Simulation summary

formula & system & functional & remark & infrared intensity I_⊥ (per cell, field perpendicular to the surface plane) [km/mol] \\
\hline
a-SiO2 (4.1 OH/nm²) & band of the Si-O stretch of O bonded to Hf and Si (mixed with the symmetric Hf-O stretch of O bonded to Hf and Si; motion of the slab's own bonds; the higher in wavenumber of 2 such; one mode per cell) at the reacting site after the step (O)2HfCl2* + H2O → (O)2HfCl(OH)* + HCl (earlier: HfCl4 binds at O-H and loses Cl as HCl, then the grafted group loses Cl as HCl to another O-H), 1.5 nm² cell & r²SCAN+rVV10 & not checked against measurements; one small patch, and a learned potential made the glass; the product may have lower forms & 320 \\